When cubic perovskite NiKF3 in Pm-3m, cubic (uniaxial strain ε = -2.4% along [110]) is calculated with PBE+U, the total magnetic moment per atom is 0.00 μ_B/atom.
When TiRbSSe in Pmm2, orthorhombic (lattice fixed to that of KTiSSe) is calculated with DFT (r2SCAN), the total magnetic moment per atom is 0.25 μ_B/atom.
When VNb2HfO8 in Cmmm, orthorhombic (uniaxial strain ε = +1.6% along [001]) is calculated with DFT-PBE, the total magnetic moment per atom is 0.24 μ_B/atom.
When NiCrPd2O4 in P2/m, monoclinic is calculated with DFT-PBEsol (remark: doubtful), the total magnetic moment per atom is 0.49 μ_B/atom.
We ran DFT-PBEsol on Na3MnCPO7 in P21/m (-1.6% uniaxial strain along [010]) and found that its total magnetic moment per atom is 0.38 μ_B/atom.
When Cr2MnO5 in Cmcm, orthorhombic is calculated with PBE+U, the total magnetic moment per atom is 1.12 μ_B/atom.
We ran DFT-PBEsol on Ni2CoMg6 in P2, monoclinic and found that its total magnetic moment per atom is 0.09 μ_B/atom.
We ran DFT (r2SCAN) on FeB2O4 in C2/c, monoclinic and found that its total magnetic moment per atom is 0.00 μ_B/atom.